Formula & Symmetry & Case & Theory & Remark & Result \\
\hline
TiTa4W3 & Pmmm & - & r²SCAN & - & V$_{zz}$ at the Ti nucleus 0.78 ×10²¹ V/m²; η$_{Q}$(Ti) 0.47; absolute value of the nuclear quadrupole coupling constant of titanium 4.68 MHz; highest zero-field quadrupole resonance frequency of the Ti nuclei 0.980 MHz \\
RbNa$_{2}$Ge$_{2}$Br$_{7}$ & Imm2 & - & r2SCAN+rVV10 & - & hole effective mass along [100] 0.13 m₀; m*$_{h}$,∥c 0.36 m₀ \\
BaPdV$_{2}$O$_{8}$ & P$\bar{3}$ & - & r²SCAN & - & electron DOS mass m$_{de}$ 16 m₀; N$_{C}$ (300 K) 1.7e+21 per cm³; energy offset of the second conduction band from the first 0.00 eV; hole effective mass 3.1 m₀; hole DOS mass m$_{dh}$ 5.1 m₀; effective density of states at the valence band edge at 300 K 2.9e+20 per cm³ \\
Mg$_{2}$CuZn$_{3}$ & R$\bar{3}$m & - & r²SCAN & - & ε$_{1}$ at 633 nm -21; Im(ε) at 633 nm 31 \\
Cs$_{2}$K$_{2}$HgSb$_{2}$ & R$\bar{3}$m & - & r2SCAN+rVV10 & - & shortest Hg–Sb distance 2.65 Å; shortest K–Sb distance 3.70 Å; shortest Cs–Sb distance 3.82 Å \\
LaPd$_{5}$Ga$_{2}$ & Immm & - & r²SCAN & - & resistivity × MFP, worst axis 21.3 ×10⁻¹⁶ Ω m² \\
BaPdGa & Pbcm & - & r²SCAN & - & volume 24.8 Å³/atom \\
CrFe$_{2}$Rh$_{2}$ & C2/c & - & r²SCAN & - & resistivity × MFP, worst axis 19.0 ×10⁻¹⁶ Ω m²; charge-current spin polarization P$_{j}$ 47 % \\
La2RuPdC & P4/mmm & - & r²SCAN & - & V$_{zz}$ at the La nucleus -27.0 ×10²¹ V/m²; η$_{Q}$(La) 0.30; absolute value of the nuclear quadrupole coupling constant of lanthanum 134 MHz; highest zero-field quadrupole resonance frequency of the La nuclei 28.5 MHz; V$_{zz}$ at the Ru nucleus -33.0 ×10²¹ V/m²; η$_{Q}$(Ru) 0.00 \\
Cs4KNaSb2 & P-6m2 & - & r2SCAN+rVV10 & - & theoretical lowest direct bandgap including spin-orbit interaction 0.58 eV \\
BaCd(SeO$_{4}$)$_{2}$ & R$\bar{3}$ & - & r2SCAN + spin-orbit coupling & - & valence-band spin splitting 0.00 meV; VB spin-splitting coefficient α 0.00 eV Å; conduction-band spin splitting 0.00 meV; spin-splitting strength α in the conduction band 0.00 eV Å \\
V$_{2}$Pt$_{9}$Ga & P4/mmm & - & r²SCAN & metallic, and in good metals electrons carry most of the heat & B/G 2.59; longitudinal sound velocity 4.58 km/s; shear-wave speed c$_{s}$ 2.31 km/s; Debye velocity 2.59 km/s; T$_{D}$ 314 K; minimum lattice thermal conductivity 0.85 W m⁻¹ K⁻¹ \\
Cs$_{2}$BaPbF$_{6}$ & Fm$\bar{3}$m & - & r²SCAN & - & average electron effective mass 0.94 m₀ \\
SrCaCoF$_{6}$ & P$\bar{3}$1c & - & r2SCAN+U & - & hydrostatic pressure coefficient of the energy gap -9.0 meV/GPa; theoretical band gap volume deformation potential 0.55 eV; theoretical hydrostatic deformation potential of the lowest direct gap (dE/d ln V) 0.47 eV; slope of ln(magnetic moment) vs. ln(volume) 0.00; inverse volume compressibility 61.8 GPa \\
Y$_{2}$Pt$_{3}$ZnSn$_{4}$ & P$\bar{4}$m2 & - & r²SCAN & - & mean Bader charge on yttrium atoms 1.78 e; mean Bader charge on platinum atoms -1.54 e; mean Bader charge on zinc atoms 0.09 e; mean Bader charge on tin atoms 0.24 e \\
Y$_{3}$RhPt$_{2}$Zn$_{2}$Sn & Amm2 & tin-119 Mössbauer spectra & r²SCAN & - & Sn isomer shift relative to CaSnO$_{3}$ or SnO$_{2}$ 1.72 mm/s; quadrupole splitting (QS) at the Sn site -0.21 mm/s; V$_{zz}$ at the Sn nucleus 2.17 ×10²¹ V/m²; η$_{Q}$(Sn) 0.96 \\
MgPtAl$_{3}$ & P2$_{1}$/m & - & r²SCAN & - & Bader volume averaged over Mg sites 7.8 Å³; Bader volume averaged over Pt sites 38.8 Å³; Bader volume averaged over Al sites 13.9 Å³ \\
La$_{2}$MgIr$_{4}$Sn$_{3}$ & P$\bar{4}$m2 & - & r²SCAN & - & interband ε$_{2}$ averaged over 800–2500 nm 27 \\
La$_{4}$AmN$_{5}$ & I4 & - & r²SCAN & - & magnetic moment per atom 0.00 Bohr magnetons per atom \\
Mn$_{2}$AlO$_{6}$ & P$\bar{3}$1m & - & r2SCAN+U & - & absolute value of the nuclear quadrupole coupling constant of aluminum 0.203 MHz; highest zero-field quadrupole resonance frequency of the Al nuclei 0.061 MHz; V$_{zz}$ at the O nucleus -5.85 ×10²¹ V/m²; η$_{Q}$(O) 0.26; absolute value of the nuclear quadrupole coupling constant of oxygen 3.62 MHz; highest zero-field quadrupole resonance frequency of the O nuclei 1.07 MHz \\
NbPt$_{12}$Al$_{3}$ & P4/mmm & - & r²SCAN & - & Bader volume averaged over Nb sites 11.3 Å³; Bader volume averaged over Pt sites 17.7 Å³; Bader volume averaged over Al sites 5.4 Å³ \\
SrFeOS & P2$_{1}$/m & - & r²SCAN & - & absolute value of the nuclear quadrupole coupling constant of sulfur 7.36 MHz; highest zero-field quadrupole resonance frequency of the S nuclei 3.75 MHz \\
Cs$_{3}$RbCd$_{2}$F$_{9}$ & P$\bar{3}$m1 & - & r²SCAN & - & Bader volume averaged over Cs sites 35.2 Å³; Bader volume averaged over Rb sites 22.5 Å³; Bader volume averaged over Cd sites 13.3 Å³; Bader volume averaged over F sites 16.1 Å³ \\
CsPbCrCl$_{6}$ & P312 & - & r2SCAN+U+rVV10 & - & E$_{f}$ -1.57 eV per atom \\
FeZnGe & Pmmm & - & r²SCAN & - & resistivity × MFP, worst axis 80.3 ×10⁻¹⁶ Ω m² \\
Cs$_{2}$GeVF$_{6}$ & Fm$\bar{3}$m & - & HSE & - & theoretical bandgap 3.40 eV \\
Re2OCl8 & C2/m & - & r2SCAN+rVV10 & - & E$_{f}$ -0.97 eV per atom \\
TbMoO4F & P2_1/c & - & r²SCAN & - & Bader volume averaged over Tb sites 13.2 Å³; Bader volume averaged over Mo sites 10.3 Å³; Bader volume averaged over O sites 15.2 Å³; Bader volume averaged over F sites 14.1 Å³ \\
full-Heusler Ru$_{2}$NbGa & - & - & r²SCAN & - & number of electrons in occupied 4d states per Ru atom 7.4; occupied Ru 4d band centre relative to E$_{F}$ -3.03 eV; number of electrons in occupied 4d states per Nb atom 3.9; occupied Nb 4d band centre relative to E$_{F}$ -3.71 eV; number of electrons in occupied 4s states per Ga atom 1.1; occupied Ga 4s band centre relative to E$_{F}$ -7.79 eV \\
LaPN$_{2}$ & C2/c & - & r²SCAN & - & splitting of the top two valence bands 0.20 eV \\
BaCeUS$_{6}$ & P$\bar{3}$1c & - & r2SCAN+rVV10 & - & E$_{f}$ -1.75 eV per atom \\
PdGeBi & C2/m & - & r²SCAN & - & mean Bader charge on palladium atoms -0.58 e; mean Bader charge on germanium atoms 0.25 e; mean Bader charge on bismuth atoms 0.33 e \\